DFT results

Within r2SCAN+rVV10, Mg2ZrI6 (P21/m) (remark: the crystal is unstable) is found to have an energy change ΔE on giving off solid I of 1.49 eV atom⁻¹.